[LAK ΔSCF on r2SCAN geometries] underdense amorphous InGaZnO4 of density 4.75 g/cm³, In atom (neighbours O at 2.04, 2.06, 2.13, 2.21 and 2.23 Å; nearest metal Ga at 3.13 Å), defect-free, quenched sample 6 (remark: not checked against measurements; a learned potential made the glass): In 3d core-level shift (CLS) from the mean In binding energy in the pristine film = -0.45 eV